We ran r²SCAN+rVV10 on a C atom (bonded to 2 C, and to 3 W of the surface; one of 2 alike) of intact adsorbed 3-hexyne on uncovered (110) face of tungsten (coverage 0.88 per nm²) and found that its minimum bond distance r_min(C–C) is 1.42 Å, its longest C–C bond length is 1.52 Å, its shortest C(adsorbate)–W(surface) bond length is 2.14 Å, its distance from C to the farthest surface W atom bonded to it is 2.32 Å and its height above the topmost non-hydrogen atom of the adsorbate-free surface is 1.5 Å.
When ZrO2:Si (polar orthorhombic, Pca2_1) with Si on 6.25% of cation sites and 1.56% of O sites vacant, the vacancies uncompensated (stress-free, one quasi-random Zr30Si2O63 cell, uniform polarization reversal through the tetragonal structure) is calculated with r²SCAN (remark: not checked against measurements), the ferroelectric switching barrier is 20.0 meV per formula unit, the ΔE between final and initial polarization states, E_final − E_initial, with dopants kept on their original sites is 19.1 meV per formula unit and the Ps along c (ΔP/2) is 40.2 μC/cm².
When a free-standing (-111) film of 5 cation layers cut from monoclinic (P21/c) ZrO2 (with 3 NH3 taken up on each face per 44 Å² cell) is calculated with r²SCAN+rVV10 (remark: the same calculation in HSE06 missed its lab check; sensitive to the arrangement of H; the k-mesh can miss a band edge), the ionisation energy from the bulk band edge (mean of both faces) is 4.62 eV.
We ran HSE06 on r²SCAN+rVV10 geometries on a slab model of the antipolar orthorhombic Pbca Hf0.5Zr0.5O2 (100) surface (free-standing, 6 cation layers) (indexed on a 10.0 × 5.2 × 5.1 Å cell, Hf and Zr in alternate planes, at -3% biaxial strain, bare) (remark: this method missed its lab check; it may have no barrier to the lower form; only metastable; the k-mesh can miss a band edge) and found that its ionisation energy from the bulk band edge (mean of both faces) is 8.89 eV.
We ran HSE06 on Ti at an interstitial site in diamond-cubic Ge [Fd-3m, #227] (in the lowest form on its migration path) (remark: the same calculation in r2SCAN missed its lab check) and found that its isotropic elastic dipole in charge state +1 with the Fermi level at the VBM (positive for lattice expansion) is 5.9 eV.
When the surface reaction RhCl(PF3)2(ads) + BH2(ads) → Rh(PF3)2(ads) + BH2Cl(ads) on Rh(211) is calculated with harmonic transition-state theory on optB88-vdW//rev-vdW-DF2 (remark: the same calculation in rev-vdW-DF2 missed its lab check on barriers; the barrier may be far too high, as the path may not begin at the reactant's lowest pose; the path may not begin at the reactant's pose; only an estimate, as no saddle converged; further bonds break past the saddle), the common logarithm of the rate constant of the back reaction in s⁻¹ per site, at 300 °C and unit coverages is 7.5.
We ran ωB97M-V/C-PCM//B3LYP-D4 on the aqueous cleavage of the Si-O bond of SiF2-O in the ring SiF2O(SiH2O)4 (a cluster model of SiO2) by HF2⁻ (3 further explicit waters, etchant at 1 mol/L, associative path) (remark: this method missed its lab check) and found that its relative Gibbs energy of the pre-reactive complex (25 °C, separated reactants as zero) is 27.0 kJ mol⁻¹, its activation free energy from the separated reactants to the first transition state (Si–F bond formation) at 25 °C is 30.2 kJ mol⁻¹, its Gibbs free energy at 25 °C of adduct intermediate Int1 referenced to the infinitely separated reactants is -1.7 kJ mol⁻¹, its ΔG‡ of TS2 (Si–F bond making with H transfer, 25 °C) measured from the separated reactants is 25.4 kJ mol⁻¹, its relative Gibbs energy of the adduct INT2 (25 °C, separated reactants as zero) is 3.8 kJ mol⁻¹ and its G_rel of the 3rd intermediate (adduct, T = 25 °C, zero at isolated reactants) is -11.8 kJ mol⁻¹.
When one Y atom on free-standing monolayer 1T-SnS2 with two S vacancies, one in each face and as close as they can be is calculated with rev-vdW-DF2 on r²SCAN+rVV10 geometries (remark: not checked against measurements; a trap on the path costs more to leave), the out-of-plane migration barrier through the layer from the landing site is 1.03 eV.
When bis(cyclopentadienyl)dihydridomolybdenum adsorbed on a-SiO2 (4.1 OH/nm²) (1.45 nm² cell) is calculated with ωB97M-V//r²SCAN+rVV10 (remark: not checked against measurements; one patch of a glass that a learned potential made; the slab has a lower form), the molecular ΔE_ads (negative for binding) is -1.31 eV.
When an O atom (neighbours Ga at 1.83 Å (which has 4 O), Ga at 1.87 Å (5 O), Ga at 2.19 Å (5 O)) in amorphous form of Ga2O3 (defect-free, quenched sample 3, 1 eV broadening, energy scale calibrated to ZnO's measured peak) is calculated with LAK with a full core hole on r²SCAN geometries (remark: not checked against measurements; a learned potential made the glass), the O K-edge XAS peak cross-section (1st of 5 peaks) is 1.05 Mb, the O K-edge absorption cross section at the 2nd of 5 peaks is 0.59 Mb, the O K-edge XANES peak cross-section (peak 3 of 5) is 0.49 Mb, the O K-edge XAS intensity at the top of peak 4 of 5 (as a cross section) is 0.45 Mb and the O K-edge XAS intensity at the top of peak 5 of 5 (as a cross section) is 0.47 Mb.
We ran r²SCAN on a Zn atom (bonded to 4 O; 2.90 Å from the defect) at an O vacancy (charge 0; the missing O was bonded to 3 In; nearest metals In at 1.9 Å, In at 2.0 Å, In at 2.1 Å, Zn at 2.9 Å and Ga at 3.4 Å) in a-InGaZnO4 (cooling rate 3 K/ps) (remark: such values missed their lab check; a learned potential made the glass) and found that its ⁶⁷Zn quadrupolar coupling constant C_Q is 18.2 MHz and its EFG tensor asymmetry is 0.62.
When As2Hf3 [Pnma, #62] (r2SCAN structure, axes b < c < a) is calculated with r²SCAN, the Sharvin conductance per unit area through the (001) plane is 0.248 ×10¹⁵ S/m², the Sharvin conductance per unit area through the (100) plane is 0.220 ×10¹⁵ S/m², the Sharvin conductance per unit area through the (010) plane is 0.205 ×10¹⁵ S/m², the Sharvin conductance per unit area through the (110) plane is 0.207 ×10¹⁵ S/m², the Sharvin conductance per unit area through the (101) plane is 0.236 ×10¹⁵ S/m² and the Sharvin conductance per unit area through the (011) plane is 0.214 ×10¹⁵ S/m².
We ran LDA on the perovskite modification of BaTiO3 ((001) film clamped to the lattice of SrVO3, space group P4mm) (remark: not checked against measurements) and found that its strain energy relative to the unstrained cell is 204.8 meV per formula unit, its average in-plane stress (tensile positive) is -12.6 GPa and its biaxial epitaxial strain η (negative = compressive, positive = tensile) is -4.35 %.
When Ru in place of one Al atom 4.0 Å below the Al-terminated Al3Ta(110) surface is calculated with rev-vdW-DF2 (remark: this method missed its lab check on pure metals), the energy to replace one aluminum atom with ruthenium using the elemental solids as reservoirs is 1.21 eV.
We ran r²SCAN+rVV10//rev-vdW-DF2 on the reaction CoCp2* + H* → Co(Cp)* + CpH* on Al/Co-terminated CoAl(110) (remark: this method puts whole depositions too far uphill; the program warned about an electronic state; the energy of spin polarization is rev-vdW-DF2's; the slab's lower magnetic state isn't used) and found that its reaction energy for separately adsorbed reactants and products is -1.37 eV.
We ran rev-vdW-DF2 on molybdenum–CH3C(CH2)(CH3)N fragment on the Si-terminated Mo3Si(110) surface (remark: this method missed its lab check) and found that its formation energy ΔEf with respect to solid molybdenum and gaseous CH4, NH3 and H2 is 3.20 eV.
We ran r²SCAN+rVV10 on a shorted BaTiO3-based FeCAP (P4mm phase, (001) orientation) with Rh(001) electrodes (17 cation planes thick, ending in TiO2, fcc Rh strained to fit the film, abrupt single-domain model) (remark: not checked against measurements) and found that its εzz at the film center (relative to bulk at the same in-plane lattice) is -0.7 % and its avg. out-of-plane polar cation–anion offset (bulk) is 0.14 Å.
When gaseous ZrCpCl3 (10 Pa in 100 Pa of N2) is calculated with unimolecular rate theory on CCSD(T)//PBE0-D3(BJ) (remark: the same calculation in ωB97M-V missed its lab check on main-group rates), the upper bound on the total one-step unimolecular decomposition rate constant, as log10(k/s⁻¹), at 100 °C is -39.5, the upper bound on the total one-step unimolecular decomposition rate constant, as log10(k/s⁻¹), at 200 °C is -27.1, the upper bound on the total one-step unimolecular decomposition rate constant, as log10(k/s⁻¹), at 300 °C is -19.1, the upper bound on the total one-step unimolecular decomposition rate constant, as log10(k/s⁻¹), at 400 °C is -13.4 and the temperature at which the upper bound on the total single-step unimolecular decomposition rate constant reaches 0.01 s⁻¹ is 775 °C.
We ran detailed balance with unit sticking on rev-vdW-DF2 on CO surface species on an MoSi2(112) slab (tetragonal, Si-terminated) (remark: this method missed its lab check on binding energies) and found that its log10 of the rate constant for desorption in s⁻¹ at 200 °C is 8.5, its log10 of the rate constant for desorption in s⁻¹ at 300 °C is 9.8 and its log10 of the rate constant for desorption in s⁻¹ at 400 °C is 10.6.
We ran HSE06 on r²SCAN+rVV10 geometries on perovskite BaTiO3 ((001) film at -1% biaxial strain, space group Cm) (remark: not checked against measurements; functionals give different space groups) and found that its calculated band-gap energy is 3.57 eV.
We ran CCSD(T) with measured sublimation enthalpies and rev-vdW-DF2's formation energy of the solid on the reaction Ni(CH2CHCH2)Cp(g) + 2/3 Si3H8(g) → NiSi2(s) + CpH(g) + CH3CHCH2(g) + 5/3 H2(g) and found that its change in enthalpy on reaction, ΔH, at 298 K is -2.28 eV.
When Si vacancy in RuSi [Pm-3m] is calculated with r²SCAN + dilute-defect thermodynamics (remark: not checked against measurements; may not be converged with the cell's size), the effective defect formation energy in the stoichiometric compound at low temperature is 0.37 eV.
We ran r²SCAN on substitutional Y on the Si site in β-N4Si3 and found that its Bader charge of the Y atom in charge state 0 is 2.07 e and its Bader charge of the Y atom in charge state -1 is 2.02 e.
We ran r²SCAN on titanium-doped wurtzite Al0.67Sc0.33N (18.8% of the cation sites) with 6.25% compensating cation vacancies (stress-free, one quasi-random Al20Sc16Ti9N48 cell) (remark: the same calculation in r2SCAN+rVV10 missed its lab check) and found that its ε∞ perpendicular to c is 6.00 and its ε∞ (E ∥ c) is 6.62.
We ran ωB97M-V//ωB97X-D3(BJ) on the process e⁻ + VO(NH2)3 → VO(NH2)2⁻ + NH2 (DEA, gas phase) (remark: not checked against measurements; unsure, as CCSD(T) disagrees) and found that its 0 K thermochemical limit for the reaction is 1.99 eV.
We ran HSE06 on r²SCAN geometries on an O atom (bonded to 3 In and 1 Ga; 3.67 Å from the defect) at interstitial H (charge -1; as a hydroxyl; nearest metals Ga at 2.4 Å, In at 2.4 Å, Zn at 2.6 Å, In at 2.8 Å and In at 3.1 Å) in amorphous mixed oxide of indium, gallium and zinc in the atomic proportions 10:1:1 (remark: such values missed their lab check; a learned potential made the glass; metals trap two of the electrons, and in HSE06 such forms are almost never as stable as charge +1; includes a lasting rearrangement of the glass) and found that its ¹⁷O quadrupole coupling C_Q (eQV_zz/h) is -1.98 MHz.
We ran HSE06 on r²SCAN geometries on an O atom (bonded to 1 In and 3 Zn at 1.92 to 2.19 Å) (the lower in coupling of 2 such) in amorphous In-Ga-Zn oxide (In:Ga:Zn = 1:1:4) (defect-free, quenched sample 3) (remark: such values missed their lab check; a learned potential made the glass) and found that its ¹⁷O quadrupole coupling C_Q (eQV_zz/h) is 3.24 MHz.
We ran r²SCAN-D4//PBE0-D3(BJ) on the gas-phase reaction cyclo[C(CH2CH3)CH2CH2CH2CH2CH] → cyclo[C(CHCH2)CH2CH2CH2CH2CH] + H2 (remark: not checked against measurements) and found that its molar enthalpy of reaction at 298 K is 111.2 kJ mol⁻¹.
When a surface Al atom (bonded to 6 Ni and 2 Al, and to F of the adsorbate; 0.2 Å above the adsorbate-free surface's top heavy atom; one of 2 alike) beside intact adsorbed TiF4 on bare NiAl (110) substrate (coverage 1.08 per nm²) is calculated with PBEsol ΔSCF on r²SCAN+rVV10 geometries (remark: its lab check passed, but had no case like this), the Al 2p3/2 core-level shift with respect to the substrate line is 0.54 eV.
When the reaction C4H10O3P* + H2O → BuPO3H2 + OH* at a full inhibitor layer of butylphosphonic acid (bound by BuPO3H2 → PC4H10O3* + ½ H2; 5.9 per nm²) on bare Mo(110) (1.54 nm² cell) is calculated with RPBE//r²SCAN+rVV10 (remark: r2SCAN+rVV10 missed its lab check on layers' densities and losses), the reaction energy from the separated reactants to the adsorbed products is 1.31 eV, the overall energy change of reaction from isolated reactants to isolated products is -2.69 eV, the reaction energy including product desorption, relative to the separated reactants, with the surface annealed is -2.80 eV and the energy required to desorb the gaseous product is -4.01 eV.
When the dissociation of adsorbed CH3CH(CH3)NC(CH3)NC(CH2)CH2 into adsorbed CH3CH(CH2)NC(CH3)NC(CH2)CH2 and H on Cu(111) is calculated with harmonic transition-state theory on r²SCAN+rVV10//rev-vdW-DF2 (remark: the same calculation in rev-vdW-DF2 missed its lab check on barriers), the log10 k_fwd (s⁻¹) at 200 °C is -0.8, the log10 k_fwd (s⁻¹) at 300 °C is 1.5, the log10 k_fwd (s⁻¹) at 400 °C is 3.2 and the common logarithm of the rate constant of the back reaction in s⁻¹ per site, at 300 °C and unit coverages is 6.3.
We ran PBEsol on r²SCAN geometries on Tl on Al's site at the I2 stacking fault on (0001) in AlN [P63mc] (charge 0) (remark: not checked against measurements) and found that its E_seg at the site nearest the fault plane, negative for binding is -0.306 eV.